{"formula": "α-cristobalite SiO2(101) with 4.9 single silanols per nm²", "case": "O atom (in C6H15HfO3; bonded to C and Hf; one of 3 alike) of the adsorbed product of the step O-H* + Hf(OEt)4 → O-Hf(OEt)3* + EtOH, coverage 0.61 per nm²", "xc": "r²SCAN on r²SCAN+rVV10 geometries", "remark": "the product may have lower forms", "ground-state QTAIM charge of O [e]": -1.21, "Q_Bader of O (final state, incl. core-hole charge) [e]": -0.69, "Bader electron gain ΔN of the adsorbate in response to core ionization (overestimates the transferred charge)": 0.12, "range (max − min) of O 1s shifts over like atoms in the initial-state approximation [eV]": 0.29}